Simulation summary

PBEsol ΔSCF on r2SCAN+rVV10 geometries run on hydroxylated monoclinic HfO2(-111), with 2.3 terminal OH, 2.3 bridging OH and 2.3 H2O per nm², surface O atom (bonded to H and 3 Hf; donating an H bond to O; 1.5 Å below the adsorbate-free surface's top heavy atom) beside reacted acetylacetone (enol) (split into C5H7O2 (on Hf) and H (on O)), coverage 0.76 per nm² (remark: its lab check passed, but had no case like this; other products may be lower) finished: O 1s core ionization energy (relative to the vacuum level of the surface with no adsorbate, calibrated using one experimental peak) = 536.35 eV, ΔBE(O 1s) vs. the substrate peak = 1.47 eV
r2SCAN ΔSCF on r2SCAN+rVV10 geometries run on bare (001) surface of monoclinic ZrO2, surface O atom (bonded to H and 2 Zr; 0.1 Å below the adsorbate-free surface's top heavy atom) beside reacted MeOH (split into CH3O (on Zr) and H (on O)), coverage 0.93 per nm² (remark: its lab check passed, but had no case like this; the surface is metastable, as it has a lower form; other products may be lower) finished: O 1s core ionization energy (relative to the vacuum level of the surface with no adsorbate, calibrated using one experimental peak) = 537.00 eV, ΔBE(O 1s) vs. the substrate peak = 1.32 eV, O 1s BE shift from the substrate line (initial-state part only) = 0.29 eV, screening component of the substrate-referenced oxygen 1s binding-energy shift = 1.03 eV